Task: estimate the HSE06 hybrid DFT result for Co2IrAl3 (space group P4/mmm).
Answer: theoretical energy gap 0.00 eV

Task: estimate the r2SCAN meta-GGA result for NaBiSTe (space group R3m) (remark: doubtful).
Answer: directional harmonic mean hole mass ⟨1/m_h*⟩⁻¹ 0.676 m0

Q: What does r2SCAN meta-GGA give for zinc-blende InSb (space group F-43m) (+4.5% biaxial strain in the (111) plane, other dimensions held)?
A: The mean NN distance is 2.884 Å, the minimum first-shell coordination distance d_min of Sb is 2.884 Å and the longest Sb–X distance (X = first-shell neighbor) is 2.938 Å.

Task: estimate the SOGGA result for CdPb3S3Se (space group R3m).
Answer: conduction-band effective mass 0.58 m0

Q: What does rVV10 give for Ta2Si (space group P-3m1) (-3% (10-10) biaxial strain)?
A: The lowest zone-center optical phonon frequency (negative if imaginary) is 118.5 cm^-1.

Q: What does DFT (PBEsol) give for V5Al (space group Cmmm)?
A: The E_f is -0.10 eV/atom.

Q: What does HSE06 hybrid DFT give for CsSbSe2 (space group R3m)?
A: The theoretical direct band gap is 1.587 eV.

Q: What does HSE06 hybrid DFT give for FrFeF6 (space group R-3m)?
A: The E_f is -2.17 eV/atom.